Calculated properties

Within DFT-HSE06, P on Ga's site in zinc-blende GaP (F-43m) (charge -1, spin 1/2, about C3v symmetry, nucleus: Ga with 4 P at 2.35 to 2.37 Å, 3.99 Å from the atom with the most spin, mean of 6 alike) (remark: the isotropic part lacks core polarization) is found to have a smallest-magnitude principal value of the ⁶⁹Ga hyperfine tensor of -11.8 MHz, an intermediate-magnitude principal value of the ⁶⁹Ga hyperfine tensor of -14.2 MHz and a principal value of A(⁶⁹Ga) with the greatest magnitude of -16.2 MHz.
An O atom (bonded to 1 In and 2 Zn at 1.92 to 2.08 Å) in a-In-Zn-O (cation ratio In:Zn = 5:1) (non-defective cell, melt-quench realization 7) was studied in HSE06 on r2SCAN geometries (remark: such values missed their lab check; a learned potential made the glass; the sign means little, as η is near 1), where its C_Q(¹⁷O) equals 4.43 MHz.
A Zn atom (bonded to 4 O; 3.49 Å from the defect) at interstitial H (charge -1; as H on metal; nearest metals In at 1.8 Å, In at 2.7 Å, Zn at 2.8 Å, Zn at 2.9 Å and Zn at 3.5 Å) in amorphous multicomponent oxide with In, Ga and Zn cations in a mole ratio of 2:1:1 was studied in HSE06 on r2SCAN geometries (remark: such values missed their lab check; a learned potential made the glass; usually not the lowest form at this charge), where its zinc-67 quadrupolar coupling C_Q equals 21.9 MHz.
Within HSE06 (partly with r2SCAN force constants) + T-matrix, tin-site arsenic in cassiterite (tin dioxide) (in the q = +1 charge state) (remark: not checked against measurements; the defect's scattering is probably a little low; a charged defect's resonance can depend on the cell's size) is found to have a f_res,min from the phonon scattering phase shifts, sharp or broad resonance of 4.7 THz.
non-polar orthorhombic (Pbcn) HfO2 with Y on 6.25% of the cation sites and compensating vacancies on 1.56% of the O sites, with the dopants filling adjacent cation planes in turn, normal to the polar phase's c axis (Hf30Y2O63 supercell, cell shape and volume relaxed to zero stress) was studied in r2SCAN+rVV10, where its effective coordination number of Y equals 5.0, its average first-shell bond length of Y equals 2.208 Å, its effective coordination number of Hf equals 5.8, its average first-shell bond length of Hf equals 2.081 Å, its effective coordination number of O equals 2.9 and its average first-shell bond length of O equals 2.086 Å.
Within DFT-r2SCAN, an O atom (bonded to 3 Ga at 1.80 to 1.94 Å) in amorphous multicomponent oxide with In, Ga and Zn cations in a mole ratio of 1:2:1 (non-defective cell, melt-quench realization 6) (remark: such values missed their lab check; a learned potential made the glass) is found to have a C_Q(¹⁷O) of 5.08 MHz and an electric-field-gradient (EFG) asymmetry η of 0.69.
Within DD-PBE0 on HSE06 geometries, oxygen-site fluorine complexed with aluminum-site zinc in α-alumina (charge +1, spin 1/2, about C1 symmetry, nucleus: O with 3 Al at 1.88 to 1.89 Å and 1 Zn at 2.17 Å, 2.57 Å from the atom with the most spin) is found to have an isotropic hyperfine parameter a for ¹⁷O of -10.5 MHz, a ¹⁷O dipolar hyperfine coupling T (A∥ = a_iso + 2T) of -8.01 MHz, a CQ(¹⁷O) of 2.90 MHz and a site spin magnetisation (Voronoi-cell integration) of 0.043 electrons.
COOH adsorbed on the (10-15) surface of Ru precovered with 1.2 chd per nm² (1.69 nm² cell, chd: 1,3-cyclohexadiene) was studied in RPBE//rev-vdW-DF2 (remark: the same calculation in rev-vdW-DF2 missed its lab check on clean surfaces), where its E_form (ref. H2O(g), CH4(g), H2(g)) equals 1.57 eV.